Calculated properties

When Ti3VS8 [P2/m] is calculated with LDA, the average DOS within approximately ±0.4 eV of the Fermi level is 0.425 states/eV per atom, the near-E_F spin polarization is 3.87 % and the largest atomic spin magnetic moment is 0.131 μB.

We ran AM05 on MoRuPt4Si6 [Pm] and found that its average DOS within approximately ±0.4 eV of the Fermi level is 0.290 states/eV per atom.

When FeTaS4 [Cmmm] is calculated with PBE, the average DOS within approximately ±0.4 eV of the Fermi level is 0.636 states/eV per atom and the largest atomic spin magnetic moment is 1.310 μB.

When V3Al2N [P4132] (+2% (001) biaxial strain) is calculated with r2SCAN, the average DOS within approximately ±0.4 eV of the Fermi level is 0.572 states/eV per atom, the energy relative to the unstrained structure is 11.54 meV atom⁻¹ and the average in-plane stress (σ_xx + σ_yy)/2 (tensile > 0) is 7.678 GPa.

We ran PBE on orthorhombic TiNiSi [Pnma] (uniaxial strain ∥ [010]: +3%) and found that its average DOS within approximately ±0.4 eV of the Fermi level is 0.608 states/eV per atom, its energy relative to the unstrained structure is 6.814 meV atom⁻¹ and its uniaxial stress (tension positive) is 5.744 GPa.

We ran PBEsol on Ti8CN7 [Cmmm] (+1% biaxial strain in the (001) plane) and found that its average DOS within approximately ±0.4 eV of the Fermi level is 0.396 states/eV per atom.

When CuNi4GaSe8 [F-43m] (-0.75% (110) biaxial strain) is calculated with PBE, the average DOS within approximately ±0.4 eV of the Fermi level is 0.582 states/eV per atom.

We ran PBEsol on Pt5Al3 [Pbam] (-1.2% (001) biaxial strain) and found that its average DOS within approximately ±0.4 eV of the Fermi level is 0.281 states/eV per atom, its energy relative to the unstrained structure is 3.698 meV atom⁻¹ and its average in-plane stress (σ_xx + σ_yy)/2 (tensile > 0) is -3.443 GPa.